TiPtSi in F-43m, cubic, +3% equibiaxial strain in (110) / DD-RSH-CAM / calculated energy band gap 1.17 eV